Calculated properties

With HSE06, we obtain for a (001) surface slab of NbTa10 (~7 Å thick ({510} of the parent cubic lattice), outermost Ta replaced by Ti) a work function of 3.48 eV. With r2SCAN, we obtain for the (010) facet of P2Pd8Zn3 [Cmmm] (t_film = 12.7 Å) a work function of 5.14 eV. Calculations on the (11-20) facet of LaPPd [P63/mmc] (t_film = 6.3 Å) with PBEsol yield a work function of 3.54 eV. Calculations on the (110) facet of Ag5BiMg4 [P4/mmm] (t_film = 9.5 Å) with PBEsol yield a work function of 4.00 eV. With r2SCAN+D3(BJ)+SOC, we obtain for the (110) surface of V2MoAu [P4/mmm] (11.0 Å film) a work function of 4.70 eV. Calculations on the (001) facet of Hf4N4Nb [I4/m] (t_film = 4.5 Å) with HSE06 yield a work function of 2.75 eV. With PBEsol, we obtain for the (100) facet of Ge2Hf2Pd [P4/mbm] (t_film = 13.1 Å) a work function of 3.67 eV. Calculations on the (11-20) facet of CuGaZr [P-6m2] (t_film = 6.2 Å) with HSE06 yield a work function of 4.20 eV. With r2SCAN+SOC, we obtain for the (001) surface of AuSn2 [C2/c] (4.3 Å film) a work function of 4.25 eV. With r2SCAN, we obtain for the (10-11) surface of IrPd2Sn4 [R-3m] (10.8 Å film) a work function of 4.36 eV. With optB88-vdW, we obtain for the (100) facet of LaMg2Zn4 [I4/mmm] (t_film = 3.5 Å) a work function of 3.09 eV. Calculations on the (010) facet of AlTi [Pmma] (t_film = 9.7 Å) with AM05 yield a work function of 3.60 eV.